DFT results

Dy5AsS5 [C2/m] by r2SCAN => elongation ratio of the Wulff shape 1.01, equilibrium crystal shape (ECS) flatness 1.098, relative area of the most exposed facet family in the Wulff construction 36 %, weighted surface energy γ̄ (Wulff shape) 0.66 J m-2, formation energy at a particle size of 5 nm -2.144 eV per atom, Wulff shape sphericity Ψ 0.81
AgIn2AsS2 [I-4m2], (001) surface by r2SCAN => VBM depth below vacuum 5.52 eV